{"formula": "Ta₂InSe₂S₂", "sg": "Imm2, No. 44", "xc": "GGA-PBEsol", "mean atomic volume [A^3/atom]": 22}
{"formula": "LuPtP", "sg": "P-6m2", "case": "(11-20) surface, 10.1 Å film", "xc": "PET-MAD-S 1.6 (machine-learned potential)", "γ_surf [J m-2]": 1.6}
{"formula": "ordered Ti₂HfIr₂CoAl₀.₅Ga₁.₅", "sg": "Fmm2, No. 42", "xc": "r²SCAN", "ΔH_f [eV atom⁻¹]": -0.6}
{"formula": "Ag₇Cu₂(10-10) surface", "sg": "P-3m1, No. 164", "case": "9.8 Å film", "xc": "r²SCAN", "γ_surf [J m-2]": 1.0}